tetragonal SrTiO3 (space group I4/mcm), (100) surface, 8.2 Å film by r²SCAN -> conduction band minimum below the vacuum level 3.57 eV; vs experiment: SrTiO3 (Pm-3m): electron affinity 3.9 eV
indium monophosphide, thin (110)-oriented layer, about 10 Å thick by r2SCAN+rVV10 -> conduction band minimum below the vacuum level 4.13 eV
monoclinic Ba2SiGeO6 (space group P21) by r²SCAN (remark: doubtful: it includes the strain energy of another functional's geometry) -> excess enthalpy over a mechanical mixture of P212121 BaGeO3 and P212121 BaSiO3 3.965 meV per atom
orthorhombic TiHfN2 (space group Pmmn) by GGA-PBE -> V/N 10.8 A^3/atom
rock-salt HfN (space group Fm-3m), (110) surface, 11.3 Å film by GGA-PBE -> surface formation energy 2.66 J m-2
triclinic Sn2ZrHfO8 (space group P-1) by GGA-PBE -> V/N 12.9 A^3/atom
monoclinic Co2PdPtSi2Ge2 (space group Pm) by GGA-PBE -> V/N 14.2 A^3/atom
trigonal NiCo2Si6 (space group P-3m1), As_Si (next to 4 Co), 1 in 24 by GGA-PBE -> substitution energy 0.96 eV
trigonal disodium peroxide (space group P31m), P_O (site 1 of 2), 1 in 18 by GGA-PBEsol -> net magnetic moment of the simulation cell (spin only) 1 μ_B, max. atomic spin moment m_s 0.156 μ_B
(111) L12 FeNi3 surface, 6.0 Å film by GGA-PBEsol -> DOS within ~0.2 eV of E_F 1.000 states/eV per atom, max. atomic spin moment m_s 2.911 μ_B
moncheite (platinum ditelluride), Sb_Te, 16.7% Sb by DFT-LDA -> DOS within ~0.4 eV of E_F 0.302 states/eV per atom
(10-10) trigonal Ti2ZrN3 surface (space group P-3m1), 5.3 Å film by r²SCAN -> DOS within ~0.2 eV of E_F 0.377 states/eV per atom